Computed values

## amorphous SiO2 with 4.1 OH per nm², band of the C-C stretch of CH bonded to two C and Hf (the lower in wavenumber of 2 such; one mode per cell) at the reacting site after the step O-H* + O-Hf(C5H5)(NMe2)2* → (O)2Hf(C5H5)(NMe2)* + HNMe2 (earlier: HfCp(NMe2)3 binds at O-H and loses NMe2 as HNMe2), 1.5 nm² cell
DFT (PBEsol) results
remark: such values missed their lab check in r2SCAN+rVV10; one small patch, and a learned potential made the glass; the product may have lower forms
ω_harm: 1134 1/cm